According to TASK, P substituting for Si close to the interface of SiO2 with the polar 4H-SiC surfaces (2.3 Å into the amorphous SiO2 from interface 2, the C face, (000-1), of 4H-SiC against SiO2, at a site bonded to 1 C + 3 O) (remark: one site in one model; shallow levels aren't counted; its depth differs with its charge) has a stable charge state q at EF = EV (4H-SiC) of 1 e and a most stable charge state when EF lies at the CBM of 4H-SiC of -1 e.